Calculated properties

DD-r²SCANH with spin-orbit coupling run on YAgS2 (No. 164) finished: calculated band-gap energy = 2.5 eV
r2SCAN run on NaInSe2 (No. 122) finished: ΔEf = -1.0 eV/atom
HSE06 run on TiNbS6 (No. 6) finished: calculated minimum direct band gap = 1.11 eV
r²SCAN+rVV10 run on BeCO3 (No. 9) finished: calculated band-gap energy = 6.0 eV